First-principles data

interstitial O in a-InGaZnO4 at a reduced density of 5.53 g/cm³ by HISS (remark: a learned potential made the glass; not checked against measurements; it may sooner change its charge at most sites; a lower hop is often missed) → standard deviation over sites of the lowest single-hop barrier (charge 0, the O-O bond passes to another pair of O) 0.24 eV
oxygen vacancy in amorphous In–Zn–O (In:Zn = 2:1) by HSE06 (relaxed in HSE06) (remark: a learned potential made the glass; not checked against measurements) → standard deviation over sites of the lowest single-hop barrier (charge +2, the vacancy moves) 0.23 eV
interstitial hydrogen in amorphous indium antimony oxide (In:Sb = 5:1) by HISS (remark: a learned potential made the glass; not checked against measurements) → standard deviation over sites of the lowest single-hop barrier (charge +1, the proton moves to another O) 0.18 eV
oxygen vacancy in amorphous SnO2 by r2SCAN (remark: a learned potential made the glass; not checked against measurements) → standard deviation over sites of the lowest single-hop barrier (charge +2, the vacancy moves) 0.42 eV